Task: estimate the r2SCAN+D3(BJ)-ATM result for a neutral magnesium monovacancy (8-fold site) in Mg-Y-Ag compound Mg4Y5Ag [P4/mmm] (40-atom cell, from the pure elements).
Answer: ΔE_f 1.8 eV

Q: What does r²SCAN give for a neutral indium monovacancy (site 4 of 4) in ordered In0.8Ga0.2As [Cm] (30-atom cell, from the pure elements) (remark: doubtful)?
A: The ΔE_f is 3.7 eV.